{"formula": "Ti2O3(C4O4)", "sg": "Cmmm", "xc": "r²SCAN+rVV10", "static relative permittivity": 22}
{"formula": "Rb2AgRhI6", "sg": "P-3m1", "xc": "GGA-PBEsol", "static relative permittivity": 10}
{"formula": "B2F7Rb", "sg": "P-42_1m, no. 113", "xc": "r²SCAN+rVV10", "static relative permittivity": 4}
{"formula": "Br3GeNa", "sg": "R3c, no. 161", "xc": "r²SCAN+rVV10", "static relative permittivity": 8}
{"formula": "FeOCl-type scandium oxychloride", "xc": "HSE", "static relative permittivity": 7}
{"formula": "sodium disilicate", "sg": "Ccc2, no. 37", "xc": "r²SCAN+rVV10", "static relative permittivity": 5}
{"formula": "LiMoNaO4", "sg": "Imma, no. 74", "xc": "r²SCAN", "static relative permittivity": 18}
{"formula": "scandium(III) selenide", "sg": "R-3m, no. 166", "xc": "r²SCAN", "static relative permittivity": 16}
{"formula": "lithium tetrafluoroaluminate", "sg": "C2/c, no. 15", "xc": "r²SCAN", "static relative permittivity": 5}
{"formula": "magnesium iodate", "sg": "P2_1, no. 4", "xc": "r²SCAN", "static relative permittivity": 7}
{"formula": "PbInCl3", "sg": "R3c", "xc": "r²SCAN", "static relative permittivity": 27}
{"formula": "potassium hexafluorotantalate", "sg": "P4_2/mcm, no. 132", "xc": "r²SCAN", "static relative permittivity": 7}
{"formula": "CaLi2O4", "sg": "Pnnm, no. 58", "xc": "r²SCAN", "static relative permittivity": 8}
{"formula": "Be2C6N6Os", "sg": "P-3m1, no. 164", "xc": "r²SCAN+rVV10", "static relative permittivity": 4}
{"formula": "Be2F6KNa", "sg": "P1, no. 1", "xc": "r²SCAN+rVV10", "static relative permittivity": 4}
{"formula": "boron nitride", "sg": "Cmme, no. 67", "xc": "r²SCAN+D4", "static relative permittivity": 6, "measured": "BN (cubic): static permittivity 7.1 (polycrystal, 298 K, hot-pressed compact of crystallites, infrared reflectivity oscillator analysis)"}